Computed values

S at the bcc Mo Σ5(001) twist boundary, interstitial site, solute coverage 1.01 atoms/nm² / r2SCAN / shortest S-Mo distance: 2.33 Å / Bader charge of the S solute: -1.25 e / expansion normal to the boundary, relative to the clean one: 0.12 Å